According to AM05, Rb₄WO₅ (I4) has a calculated lowest direct bandgap of 2.874 eV.

According to MS0, Y₂Ni₆AlTl₃ (C2/m) has a density of states within about 0.4 eV of the Fermi energy of 0.820 states/eV per atom.

At the r2SCAN level, β-Sn shows a density of 7.146 g cm⁻³, an avg. NN distance r_NN of 3.038 Å, a cell parameter a of 5.859 Å, a c-axis lattice parameter of 3.214 Å and a minimum Sn–neighbor distance d_min of 3.038 Å. When it is measured, the density is 7.3 g/cm³ (white tin (β, body-centred tetragonal)) and a = 5.832, c = 3.181 Å (white tin, tetragonal).

According to PBEsol, chalcopyrite CuBSe₂ (I4̄2d) ((100) biaxial strain, ε = +0.5%) has an electron effective mass of 0.42 m₀.

At the EAM (force field) level, Ag₁₂CuAu (Cmmm) (under uniaxial strain of -1% in the [100] direction) shows a V/N of 17 Å3/atom.

According to HSE06, Fe₂Co₅Ni (I4/mmm) has a calculated band-gap energy of 0.0 eV.

According to PBEsol, Nb6GaPb (Pm-3) has a density of states within about 0.2 eV of the Fermi energy of 1.453 states/eV per atom.

According to DD-r2SCANH, C₃₄H₄₂N₆NiS₄ (P1̄) (3 GPa) has a calculated band-gap energy of 2.0 eV.

At the PBEsol level, BaMnAs (P4/nmm) shows a net magnetic moment μ of 0.6 μ_B/atom.

At the r2SCAN level, TiMnCrO6 (P312) (+3.6% shear strain between [0001] and [1-100]) (remark: not the ground state) shows a net magnetic moment μ of 0.6 μ_B/atom.

According to rVV10, C₆H₆Ga₂F₂O₄ (P1̄) has a V/N of 11 Å3/atom.

According to r2SCAN, ordered In₀.₆₂₅Ga₀.₃₇₅Bi (C2/m) has a bulk modulus K of 50 GPa.

According to vdW-DF2, In₄AlPAs₄ (Imm2) has a V/N of 30 Å3/atom.

At the LDA level, PdCu₁₅ (P6̄m2) shows a density of states within about 0.4 eV of the Fermi energy of 0.344 states/eV per atom.

At the SevenNet-0 (machine-learned potential) level, Cs4Ta3NbO12 (Im-3m) shows a polycrystalline shear modulus in the Voigt-Reuss-Hill approximation of 113.1 GPa, a Young's modulus (Voigt–Reuss–Hill average) of 279.2 GPa, a second-order elastic constant C11 of 339.8 GPa, a second-order elastic constant C12 of 92.59 GPa, a second-order elastic constant C44 of 106.6 GPa and a Voigt-Reuss-Hill Poisson ratio ν_VRH of 0.234.

According to rSCAN, Nb₂TiMo (P4/mmm) (lattice parameters set to Nb₂WMo values) has a density of states within about 0.2 eV of the Fermi energy of 1.274 states/eV per atom and an average Fermi velocity of 4.067 10⁵ m/s.

According to HISS, C₇H₈N₄Te (P2₁) ((010) biaxial strain, ε = -1%) has a calculated band-gap energy of 2.7 eV.

According to r2SCAN, Y4FeRuCo2 (Pm) (+0.75% biaxial strain in the (010) plane) has a net magnetic moment μ of 0.4 μ_B/atom.

According to PBEsol, Zr₂PdSi₂ (Immm) (1.5 GPa) has a density of states within about 0.2 eV of the Fermi energy of 0.619 states/eV per atom.

At the r2SCAN+rVV10 level, MgAlInGeO₆ (R3) shows a calculated lowest direct bandgap of 3.997 eV.

At the HSE06 level, Si (C2/m) (+3.6% biaxial strain parallel to (010), zero out-of-plane strain) shows an electron effective mass of 0.28 m₀. Experimentally, unstrained Si (phase not stated) has an electron mass of 0.19 m_e (smallest effective mass).

At the HSE06 level, Mg2TaN3 (C2/c) (+1.5% uniaxial strain along [010]) shows an electron effective mass of 0.57 m₀.

According to r2SCAN, Nb₅Pb (Cmmm) has a cell parameter a of 4.678 Å, a lattice constant b of 13.84 Å, a c-axis lattice parameter of 3.498 Å, a density of 9.851 g cm⁻³, an avg. NN distance r_NN of 2.845 Å and a shortest Pb nearest-neighbour distance of 2.920 Å.

According to SevenNet-l3i5 (machine-learned potential), La₃Si₂C₂ (I4/mmm) has a second-order elastic constant C44 of 32.68 GPa, a Voigt-Reuss-Hill Poisson ratio ν_VRH of 0.290, a polycrystalline longitudinal elastic wave velocity v_l of 4.549 km s⁻¹, a polycrystalline shear wave velocity of 2.474 km s⁻¹ and a Θ_D (elastic) of 296.8 K.